Within HSE12s, orthorhombic Ta5Pt (Cmmm) is found to have a wavenumber of the lowest-lying optical phonon at the Brillouin zone centre (negative if imaginary) of 81.98 1/cm.
Within HSE06, Ag2Zn2AlGaTe6 (P1) is found to have a calculated lowest direct bandgap of 1.151 eV.
SnBi4S7 (P-3m1) was studied in r²SCAN+rVV10, where its calculated lowest direct bandgap equals 0.850 eV.
CaF2 (Fm-3m) was studied in LDA, where its calculated energy gap equals 7.4 eV. Experimentally, it has a band gap of 12.6 eV.
Within PBEsol, rhombohedral Pb3MgSe2Te2 (R3m) is found to have a ΔH_f of -0.6 eV per atom.
Within r2SCAN, tetragonal MgCrO2 (P4/mmm) (remark: not the ground state; without LO-TO splitting) is found to have a highest-frequency Γ mode without LO–TO splitting of 481 1/cm.
Within HSE06, monoclinic Zn2TiO4 (zinc orthotitanate) (C2/m) is found to have a calculated energy gap of 3.9 eV. Experiment gives Zn2TiO4 (cubic inverse spinel, Fd-3m) an optical gap of 3.44 eV (direct Tauc plot, phase assigned within multiphase powder, diffuse reflectance Tauc plot).
Within HSE06, SrNiRuGe2 (I-4m2) (-1.5% biaxial strain in the (001) plane) is found to have a DOS within ~0.2 eV of E_F of 0.222 states/eV per atom, an E_strain of 5.063 meV per atom and a direction-averaged in-plane stress σ_ip (positive for tension) of -2.905 GPa.
Within TASK, C40 chromium disilicide (P6_222) (P = 10 GPa) is found to have a calculated energy gap of 0.6 eV. As measured, CrSi2 (P6222) at ambient pressure has a band gap of 0.3 eV (approximate value).
Within r²SCAN+D3(BJ), rhombohedral La2CuZn (R3m) is found to have a DOS within ~0.2 eV of E_F of 0.882 states/eV per atom, a Fermi velocity averaged over the Fermi surface of 3.205 10⁵ m/s, a modulus of rigidity (Hill average) of 23.91 GPa, an aggregate Young's modulus Y (VRH) of 56.08 GPa, an elastic stiffness c11 of 90.56 GPa and an elastic stiffness c12 of 21.82 GPa.
Within BLYP, trigonal InGa3Al2As6 (P3m1) is found to have an average volume per atom of 26 Å^3/atom.
Within SevenNet-0 (machine-learned potential), hexagonal SrPdO3 (P6_322) is found to have a modulus of rigidity (Hill average) of 29.19 GPa, an aggregate Young's modulus Y (VRH) of 78.30 GPa, an elastic stiffness c11 of 117.5 GPa, an elastic stiffness c12 of 72.33 GPa, an elastic stiffness c13 of 58.73 GPa and an elastic stiffness c33 of 125.5 GPa.
monoclinic Hf2TiS5Se (Cm) (+1.5% [100] uniaxial strain) was studied in rVV10, where its calculated energy gap equals 0.4 eV.
Within PBEsol, rhombohedral FeB2 (iron diboride) (R-3m) (remark: without LO-TO splitting) is found to have a highest-frequency Γ mode without LO–TO splitting of 918 1/cm.
rhombohedral Na2AgScCl6 (R-3) was studied in r²SCAN+D3(BJ)-ATM, where its mean clamped-ion dielectric constant equals 3.176, its direction-averaged n(0) equals 1.782 and its n_e − n_o equals 0.029.
tetragonal Sc3Pd2Ga (P4/mmm) was studied in PET-OMat-S (machine-learned potential), where its elastic stiffness c44 equals 49.72 GPa, its VRH Poisson's ratio equals 0.333, its longitudinal wave velocity of the polycrystalline aggregate equals 4.860 km/s, its isotropic aggregate V_S equals 2.434 km/s and its Debye characteristic temperature from elastic data equals 307.3 K.
Ag2In3Sn (Fmm2) was studied in r²SCAN-L, where its DOS within ~0.4 eV of E_F equals 0.380 states/eV per atom.
cubic MgZrAuAg (F-43m) was studied in HSE06, where its bulk elastic modulus equals 111 GPa.
Within PET-OMAD-S (machine-learned potential), Y2CS (R3m) (-0.75% biaxial strain in the (11-20) plane) is found to have an average volume per atom of 18 Å^3/atom.
Within r2SCAN, KTlCu4Nb2S8 (Pm) (+2% biaxial strain in the (100) plane, other dimensions held) is found to have a calculated lowest direct bandgap of 1.783 eV.
Within PBEsol, Sn2Ge4SiC (Fmm2) (+1.6% uniaxial strain along [001]) is found to have an average volume per atom of 22 Å^3/atom.
Within MACE-MPA-0 (machine-learned potential), monoclinic Gd2Si2O7 (gadolinium pyrosilicate) (C2/m) is found to have a ΔH_f of -3.4 eV per atom.
Within HSE06, monoclinic BaSr2Cu3O6 (C2/m) is found to have an average volume per atom of 14 Å^3/atom.
Within HSE06, monoclinic CsKIn2O2 (Cm) is found to have a wavenumber of the lowest-lying optical phonon at the Brillouin zone centre (negative if imaginary) of 49.79 1/cm.